First-principles data

At the r2SCAN level, interstitial Li in Zn3N2 (space group Ia-3) shows a volume that one added Li atom takes up of 9.2 Å³ and a change of the cell's net moment with one Li atom added of 0.00 μB.
According to r2SCAN+U, for its lowest face, Ni<sub>3</sub>O(OH)<sub>4</sub> (space group P-3m1, no. 164) has a surface energy of 0.16 J/m².
According to r2SCAN, PdCu6 (space group R-3m) has a volume of 12.0 Å³ per atom.
According to r2SCAN, ZrPd<sub>5</sub>Si (space group P4/mmm, no. 123) has an energy of formation of -0.79 eV per atom.
According to r2SCAN, Ga<sub>2</sub>AlAsTe<sub>3</sub> (space group P222<sub>1</sub>, no. 17) has a bulk modulus of 41 GPa.
According to r2SCAN, Li<sub>2</sub>PbSiO<sub>4</sub> (space group P3<sub>1</sub>21, no. 152) has a net moment of 0.00 μB per atom.
At the RPBE level, the (210) facet of LuRhIn (space group Pnma, no. 62) shows an adsorption energy of CO by RPBE of -1.367 eV.
At the r2SCAN+rVV10 level, Bi2MgTiO6 (space group R3) shows a density of 7.85 g/cm³, an energy above competing phases of 6 meV/atom and a cohesive energy of 5.21 eV/atom.
At the r2SCAN level, Nb<sub>4</sub>CrSi<sub>3</sub> (space group I4/mcm, no. 140) shows a bulk modulus of 188 GPa.
At the r2SCAN level, Zr<sub>2</sub>Ta<sub>3</sub>Ga<sub>2</sub>Ge<sub>2</sub> (space group P2<sub>1</sub>/c, no. 14) shows a cohesive energy of 6.06 eV/atom and a states at Fermi level of 0.326 per eV per atom.
At the BEEF-vdW, on RPBE's structures level, the (11-22) facet of Zr<sub>5</sub>Pb<sub>3</sub>As (space group P6<sub>3</sub>/mcm, no. 193) shows an adsorption energy of H by BEEF-vdW of -0.96 eV.
According to HSE06 with spin-orbit coupling, BiCuOSe (bismuth copper oxyselenide) (space group P4/nmm, no. 129) has a calculated band gap of 0.76 eV. In experiments on it, the band gap is 0.8 eV (ZrCuSiAs type).